First-principles data

formula & space group & case & method & remark & result \\
\hline
CsCl-type NiAl(110) / about 10 Å of melt-quenched Ta2N / CsCl-type NiAl(110) junction & - & min. energy over 3 small samples, stack read from bottom to top, orientation relationship: close-packed rows parallel & PBEsol & the same calculation in r2SCAN missed its lab check; a learned potential made the glass; the film is partly ordered & W$_{sep}$ (rigid) at the weakest rigid cut 3.48 J/m²; relaxed separation work at the cut weakest under rigid separation 2.69 J/m²; rigid work of separation (between the lower NiAl and the Ta2N) 4.11 J/m²; rigid work of separation (between the Ta2N and the upper NiAl) 3.48 J/m² \\
body-centred cubic Mo(110) / melt-quenched Ta$_2$ON / body-centred cubic Mo(110) structure with a Ta$_2$ON thickness near 10 Å & - & min. energy over 3 small samples, stack read from bottom to top, orientation relationship: close-packed rows parallel & RPBE & the same calculation in r2SCAN missed its lab check; a learned potential made the glass; the film is partly ordered & W$_{sep}$ (rigid) at the weakest rigid cut 3.12 J/m²; relaxed separation work at the cut weakest under rigid separation 0.92 J/m²; rigid W$_{sep}$ of the interface between lower Mo and Ta$_2$ON 5.19 J/m²; rigid work of separation between the Ta$_2$ON and the upper Mo 4.64 J/m² \\
fcc Rh(111) / ≈10 Å melt-quenched a-Ta$_3$SiN$_2$ / fcc Rh(111) & - & lowest-energy sample out of 3 small ones, listed bottom-up, close-packed directions aligned, the two leads aligned & PBEsol & the same calculation in r2SCAN missed its lab check; a learned potential made the glass & W$_{sep}$ (rigid) at the weakest rigid cut 4.03 J/m²; rigid W$_{sep}$ of the interface between lower Rh and Ta$_3$SiN$_2$ 5.16 J/m²; rigid work of separation between the Ta$_3$SiN$_2$ and the upper Rh 5.84 J/m² \\
C11b MoSi2(110) / about 5 Å of melt-quenched TiN / C11b MoSi2(110) junction & - & min. energy over 3 small samples, stack read from bottom to top, orientation relationship: close-packed rows parallel & RPBE & the same calculation in r2SCAN missed its lab check; a learned potential made the glass; the film has reacted with the leads & W$_{sep}$ (rigid) at the weakest rigid cut 2.44 J/m²; relaxed separation work at the cut weakest under rigid separation 1.64 J/m²; rigid work of separation (between the lower MoSi2 and the TiN) 2.85 J/m²; rigid work of separation (between the TiN and the upper MoSi2) 2.68 J/m² \\
body-centred cubic Mo(110) / melt-quenched TiN / body-centred cubic Mo(110) structure with a TiN thickness near 10 Å & - & min. energy over 3 small samples, stack read from bottom to top, orientation relationship: close-packed rows parallel & PBEsol & the same calculation in r2SCAN missed its lab check; a learned potential made the glass; the film has reacted with the leads & W$_{sep}$ (rigid) at the weakest rigid cut 5.06 J/m²; relaxed separation work at the cut weakest under rigid separation 3.42 J/m²; rigid W$_{sep}$ of the interface between lower Mo and TiN 7.05 J/m²; rigid work of separation between the TiN and the upper Mo 5.33 J/m² \\
CsCl-type RuAl(110) / about 5 Å of melt-quenched TaN / CsCl-type RuAl(110) junction & - & min. energy over 3 small samples, stack read from bottom to top, orientation relationship: close-packed rows parallel & RPBE & the same calculation in r2SCAN missed its lab check; a learned potential made the glass; the film has reacted with the leads & W$_{sep}$ (rigid) at the weakest rigid cut 3.73 J/m²; relaxed separation work at the cut weakest under rigid separation 2.80 J/m²; rigid work of separation (between the lower RuAl and the TaN) 3.73 J/m²; rigid work of separation (between the TaN and the upper RuAl) 4.08 J/m² \\
fcc Rh(111) / ≈20 Å melt-quenched a-TaN / fcc Rh(111) & - & minimum-energy sample among 3 small ones, layers listed bottom up, close-packed directions aligned, leads in twin orientation & PBEsol & the same calculation in r2SCAN missed its lab check; a learned potential made the glass & W$_{sep}$ (rigid) at the weakest rigid cut 4.04 J/m²; relaxed separation work at the cut weakest under rigid separation 3.92 J/m²; rigid W$_{sep}$ of the interface between lower Rh and TaN 5.96 J/m²; rigid work of separation between the TaN and the upper Rh 5.96 J/m² \\
CsCl-type RuAl(110) / about 10 Å of melt-quenched Ti2ON / CsCl-type RuAl(110) junction & - & min. energy over 3 small samples, stack read from bottom to top, orientation relationship: close-packed rows parallel & PBEsol & the same calculation in r2SCAN missed its lab check; a learned potential made the glass; the film is partly ordered & W$_{sep}$ (rigid) at the weakest rigid cut 3.87 J/m²; relaxed separation work at the cut weakest under rigid separation 1.86 J/m²; rigid work of separation (between the lower RuAl and the Ti2ON) 4.84 J/m²; rigid work of separation (between the Ti2ON and the upper RuAl) 5.16 J/m² \\
the fcc Ir(111) / about 10 Å of melt-quenched Ta3SiN2 / fcc Ir(111) junction & - & the lowest in energy of 3 small samples, listed from the bottom up, close-packed rows parallel, the two leads aligned & RPBE & the same calculation in r2SCAN missed its lab check; a learned potential made the glass & W$_{sep}$ (rigid) at the weakest rigid cut 3.15 J/m²; relaxed separation work at the cut weakest under rigid separation 2.98 J/m²; rigid W$_{sep}$ of the interface between lower Ir and Ta$_3$SiN$_2$ 4.83 J/m²; rigid work of separation between the Ta$_3$SiN$_2$ and the upper Ir 5.30 J/m² \\
body-centred cubic Mo(110) / melt-quenched W$_2$B / body-centred cubic Mo(110) structure with a W$_2$B thickness near 10 Å & - & min. energy over 3 small samples, stack read from bottom to top, orientation relationship: close-packed rows parallel & r2SCAN & this method missed its lab check; a learned potential made the glass & W$_{sep}$ (rigid) at the weakest rigid cut 6.06 J/m²; relaxed separation work at the cut weakest under rigid separation 5.61 J/m²; rigid W$_{sep}$ of the interface between lower Mo and W$_2$B 6.02 J/m²; rigid work of separation between the W$_2$B and the upper Mo 6.66 J/m² \\
the CsCl-type IrAl(110) / about 10 Å of melt-quenched TaN / CsCl-type IrAl(110) junction & - & the lowest in energy of 3 small samples, listed from the bottom up, close-packed rows parallel & PBEsol & the same calculation in r2SCAN missed its lab check; a learned potential made the glass & W$_{sep}$ (rigid) at the weakest rigid cut 4.36 J/m²; relaxed separation work at the cut weakest under rigid separation 3.84 J/m²; rigid work of separation (between the lower IrAl and the TaN) 5.11 J/m²; rigid work of separation (between the TaN and the upper IrAl) 4.84 J/m² \\
the Al-terminated θ-CuAl2(110) / about 5 Å of melt-quenched TiN / Al-terminated θ-CuAl2(110) junction & - & the lowest in energy of 3 small samples, listed from the bottom up, close-packed rows parallel & r2SCAN & this method missed its lab check; a learned potential made the glass; the film has reacted with the leads & W$_{sep}$ (rigid) at the weakest rigid cut 2.52 J/m²; relaxed separation work at the cut weakest under rigid separation 2.42 J/m²; rigid work of separation (between the lower CuAl2 and the TiN) 2.89 J/m²; rigid work of separation (between the TiN and the upper CuAl2) 2.81 J/m² \\
L12 Al3Sc(111) / about 5 Å of melt-quenched TaN / L12 Al3Sc(111) junction & - & mean of 3 small samples, listed from the bottom up, close-packed rows parallel, the two leads aligned & r2SCAN & this method missed its lab check; a learned potential made the glass; the film has reacted with the leads & W$_{sep}$ (rigid) at the weakest rigid cut 2.64 J/m² \\
body-centred cubic Mo(110) / melt-quenched Mo$_2$O$_5$ / body-centred cubic Mo(110) structure with a Mo$_2$O$_5$ thickness near 4 Å & - & min. energy over 3 small samples, stack read from bottom to top, orientation relationship: close-packed rows parallel & r2SCAN & this method missed its lab check; a learned potential made the glass; the film has reacted with the leads & W$_{sep}$ (rigid) at the weakest rigid cut 3.48 J/m²; relaxed separation work at the cut weakest under rigid separation 1.00 J/m²; rigid W$_{sep}$ of the interface between lower Mo and Mo$_2$O$_5$ 8.17 J/m²; rigid work of separation between the Mo$_2$O$_5$ and the upper Mo 6.53 J/m² \\
body-centred cubic W(110) / melt-quenched W$_2$N / body-centred cubic W(110) structure with a W$_2$N thickness near 10 Å & - & min. energy over 3 small samples, stack read from bottom to top, orientation relationship: close-packed rows parallel & PBEsol & the same calculation in r2SCAN missed its lab check; a learned potential made the glass; the film has reacted with the leads & W$_{sep}$ (rigid) at the weakest rigid cut 5.93 J/m²; relaxed separation work at the cut weakest under rigid separation 3.60 J/m²; rigid W$_{sep}$ of the interface between lower W and W$_2$N 6.71 J/m²; rigid work of separation between the W$_2$N and the upper W 7.15 J/m² \\
CsCl-type RuAl(110) / about 5 Å of melt-quenched TiN / CsCl-type RuAl(110) junction & - & min. energy over 3 small samples, stack read from bottom to top, orientation relationship: close-packed rows parallel & PBEsol & the same calculation in r2SCAN missed its lab check; a learned potential made the glass; the film has reacted with the leads & W$_{sep}$ (rigid) at the weakest rigid cut 3.92 J/m²; relaxed separation work at the cut weakest under rigid separation 2.61 J/m²; rigid work of separation (between the lower RuAl and the TiN) 3.92 J/m²; rigid work of separation (between the TiN and the upper RuAl) 4.25 J/m² \\
fcc Ir(111) / ≈15 Å melt-quenched a-TaN / fcc Ir(111) & - & minimum-energy sample among 3 small ones, layers listed bottom up, close-packed directions aligned, leads in twin orientation & r2SCAN & this method missed its lab check; a learned potential made the glass & W$_{sep}$ (rigid) at the weakest rigid cut 3.83 J/m²; relaxed separation work at the cut weakest under rigid separation 3.62 J/m²; rigid W$_{sep}$ of the interface between lower Ir and TaN 6.81 J/m²; rigid work of separation between the TaN and the upper Ir 6.55 J/m² \\
body-centred cubic W(110) / melt-quenched Ta$_2$N / body-centred cubic W(110) structure with a Ta$_2$N thickness near 10 Å & - & min. energy over 3 small samples, stack read from bottom to top, orientation relationship: close-packed rows parallel & r2SCAN & this method missed its lab check; a learned potential made the glass; the film is partly ordered; it has moments that may be an artifact & W$_{sep}$ (rigid) at the weakest rigid cut 5.30 J/m²; relaxed separation work at the cut weakest under rigid separation 3.98 J/m²; rigid W$_{sep}$ of the interface between lower W and Ta$_2$N 6.16 J/m²; rigid work of separation between the Ta$_2$N and the upper W 5.85 J/m² \\
hcp Ru(0001) / ~10 Å melt-quenched TaN / hcp Ru(0001) junction & - & min. energy over 3 small samples, stack read from bottom to top, orientation relationship: close-packed rows parallel & PBEsol & the same calculation in r2SCAN missed its lab check; a learned potential made the glass & W$_{sep}$ (rigid) at the weakest rigid cut 4.86 J/m²; relaxed separation work at the cut weakest under rigid separation 3.47 J/m²; rigid W$_{sep}$ of the interface between lower Ru and TaN 4.98 J/m²; rigid work of separation between the TaN and the upper Ru 5.82 J/m² \\
Al-terminated θ-CuAl2(110) / about 10 Å of melt-quenched TaN / Al-terminated θ-CuAl2(110) junction & - & min. energy over 3 small samples, stack read from bottom to top, orientation relationship: close-packed rows parallel & r2SCAN & this method missed its lab check; a learned potential made the glass; it has moments that may be an artifact & W$_{sep}$ (rigid) at the weakest rigid cut 2.49 J/m²; relaxed separation work at the cut weakest under rigid separation 2.33 J/m²; rigid work of separation (between the lower CuAl2 and the TaN) 3.37 J/m²; rigid work of separation (between the TaN and the upper CuAl2) 3.81 J/m² \\
body-centred cubic Mo(110) / melt-quenched Ta$_3$SiN$_2$ / body-centred cubic Mo(110) structure with a Ta$_3$SiN$_2$ thickness near 10 Å & - & min. energy over 3 small samples, stack read from bottom to top, orientation relationship: close-packed rows parallel & PBEsol & the same calculation in r2SCAN missed its lab check; a learned potential made the glass & W$_{sep}$ (rigid) at the weakest rigid cut 5.23 J/m²; relaxed separation work at the cut weakest under rigid separation 3.54 J/m²; rigid W$_{sep}$ of the interface between lower Mo and Ta$_3$SiN$_2$ 5.62 J/m²; rigid work of separation between the Ta$_3$SiN$_2$ and the upper Mo 5.62 J/m² \\
body-centred cubic Mo(110) / melt-quenched Ti$_3$SiN$_4$ / body-centred cubic Mo(110) structure with a Ti$_3$SiN$_4$ thickness near 10 Å & - & min. energy over 3 small samples, stack read from bottom to top, orientation relationship: close-packed rows parallel & RPBE & the same calculation in r2SCAN missed its lab check; a learned potential made the glass & W$_{sep}$ (rigid) at the weakest rigid cut 3.25 J/m²; relaxed separation work at the cut weakest under rigid separation 2.03 J/m²; rigid W$_{sep}$ of the interface between lower Mo and Ti$_3$SiN$_4$ 5.53 J/m²; rigid work of separation between the Ti$_3$SiN$_4$ and the upper Mo 4.55 J/m² \\
LiNbO3 & R3c & cleavage on the (11-20) plane, LiNbO3-type structure, a corrugated cut whose sides interlock by 0.73 Å, with O outermost on both sides & PBEsol on rescaled r²SCAN geometries & not checked against measurements; this cut was chosen for its relaxed work, and a flat one may break fewer bonds & ideal work of separation W$_{sep}$ to create two unrelaxed surfaces 3.80 J/m²; rigid-block cohesive strength estimated at the separation of maximum traction in r2SCAN 25.6 GPa \\
ZrC & Fm-3m, no. 225 & decohesion between adjacent (211) planes, a cut that shares one atomic plane's atoms between the two sides, with C outermost on one side and Zr on the other & PBEsol on rescaled r²SCAN geometries & not checked against measurements; may be of another magnetic state; this cut was chosen for its relaxed work, and a flat one may break fewer bonds & ideal work of separation W$_{sep}$ to create two unrelaxed surfaces 9.28 J/m²; rigid-block cohesive strength estimated at the separation of maximum traction in r2SCAN 53.4 GPa \\
body-centred cubic W(110) / melt-quenched Ti$_3$SiN$_4$ / body-centred cubic W(110) structure with a Ti$_3$SiN$_4$ thickness near 10 Å & - & averaged over 3 small configurations, listed bottom upward, close-packed rows parallel & r2SCAN & this method missed its lab check; a learned potential made the glass & W$_{sep}$ (rigid) at the weakest rigid cut 3.92 J/m²; relaxed separation work at the cut weakest under rigid separation 2.55 J/m² \\
body-centred cubic W(110) / melt-quenched Ti$_2$ON / body-centred cubic W(110) structure with a Ti$_2$ON thickness near 10 Å & - & min. energy over 3 small samples, stack read from bottom to top, orientation relationship: close-packed rows parallel & RPBE & the same calculation in r2SCAN missed its lab check; a learned potential made the glass; the film has reacted with the leads & W$_{sep}$ (rigid) at the weakest rigid cut 3.03 J/m²; relaxed separation work at the cut weakest under rigid separation 1.06 J/m²; rigid W$_{sep}$ of the interface between lower W and Ti$_2$ON 4.97 J/m²; rigid work of separation between the Ti$_2$ON and the upper W 4.66 J/m² \\
the fcc Cu(111) / about 10 Å of melt-quenched W2N / fcc Cu(111) junction & - & the lowest in energy of 3 small samples, listed from the bottom up, close-packed rows parallel, the two leads twinned & r2SCAN & this method missed its lab check; a learned potential made the glass & W$_{sep}$ (rigid) at the weakest rigid cut 3.10 J/m²; relaxed separation work at the cut weakest under rigid separation 3.00 J/m²; rigid W$_{sep}$ of the interface between lower Cu and W$_2$N 3.26 J/m²; rigid work of separation between the W$_2$N and the upper Cu 3.33 J/m² \\
Si3N4 & P63/m & cleavage on the (10-11) plane, β-Si3N4-type structure, cut between atomic planes 0.26 Å apart, with N outermost on both sides & PBEsol on rescaled r²SCAN geometries & not checked against measurements & ideal work of separation W$_{sep}$ to create two unrelaxed surfaces 7.56 J/m²; rigid-block cohesive strength estimated at the separation of maximum traction in r2SCAN 59.2 GPa \\
body-centred cubic W(110) / melt-quenched TiN / body-centred cubic W(110) structure with a TiN thickness near 10 Å & - & min. energy over 3 small samples, stack read from bottom to top, orientation relationship: close-packed rows parallel & PBEsol & the same calculation in r2SCAN missed its lab check; a learned potential made the glass; the film is partly ordered & W$_{sep}$ (rigid) at the weakest rigid cut 5.21 J/m²; relaxed separation work at the cut weakest under rigid separation 3.35 J/m²; rigid W$_{sep}$ of the interface between lower W and TiN 7.74 J/m²; rigid work of separation between the TiN and the upper W 5.84 J/m² \\
hcp Ru(0001) / ~10 Å melt-quenched Ta$_3$SiN$_2$ / hcp Ru(0001) junction & - & min. energy over 3 small samples, stack read from bottom to top, orientation relationship: close-packed rows parallel & PBEsol & the same calculation in r2SCAN missed its lab check; a learned potential made the glass & W$_{sep}$ (rigid) at the weakest rigid cut 4.94 J/m²; relaxed separation work at the cut weakest under rigid separation 4.56 J/m²; rigid W$_{sep}$ of the interface between lower Ru and Ta$_3$SiN$_2$ 4.94 J/m²; rigid work of separation between the Ta$_3$SiN$_2$ and the upper Ru 5.36 J/m² \\